{"compound": "InGaZnO4 (amorphous)", "system": "In atom (with a share of the trapped electrons; neighbours O at 2.18, 2.24 and 2.40 Å; nearest metal Ga at 2.77 Å; 2.56 Å from the defect) at an O vacancy holding one H (charge -1; as H on metal; the missing O was bonded to 1 In, 1 Ga and 1 Zn; nearest metals Ga at 1.8 Å, Zn at 2.1 Å, In at 2.6 Å, Zn at 2.7 Å and Zn at 3.3 Å)", "method": "r2SCAN", "remark": "such values missed their lab check, which had only other elements; a learned potential made the glass; it may ionize in a larger cell; metals trap two of the electrons, and in HSE06 such forms are almost never as stable as charge +1; includes a lasting rearrangement of the glass", "¹¹⁵In C_Q [MHz]": -347, "electric field gradient asymmetry parameter": 0.78}